## YPd2Ga(100) [Pnma, no. 62], 10.9 Å film
optPBE-vdW results
remark: doubtful: it includes the strain energy of another functional's geometry
surface energy per unit area: 1.50 J/m^2

## HfPd5Cu2 [I4/mmm], (100) surface, 10.0 Å film
hybrid DFT (HSE06) results
remark: doubtful: it includes the strain energy of another functional's geometry
surface energy per unit area: 1.68 J/m^2

## ZrNiB4(110) [Cmmm, no. 65], 11.2 Å film
PET-OMat-S (machine-learned potential) results
surface energy per unit area: 2.94 J/m^2

## NbPtPd4(100) [Cmmm, no. 65], 7.8 Å film
DFT (r2SCAN) results
surface energy per unit area: 2.02 J/m^2

## NiAuSn3 [P21/c], (110) surface, 9.2 Å film
hybrid DFT (HSE06) results
remark: doubtful: it includes the strain energy of another functional's geometry
surface energy per unit area: 0.46 J/m^2

## IrRhZnGa(110) [F-43m, no. 216], 4.2 Å film
hybrid DFT (HSE06) results
remark: doubtful: it includes the strain energy of another functional's geometry
surface energy per unit area: 2.02 J/m^2

## Mg2Pb2SnS5(11-20) [R-3m, no. 166], 5.9 Å film
MACE-MPA-0 (machine-learned potential) results
surface energy per unit area: 0.42 J/m^2

## Heusler TiCo2Sn(110), 4.2 Å film
DFT-PBEsol results
surface energy per unit area: 1.74 J/m^2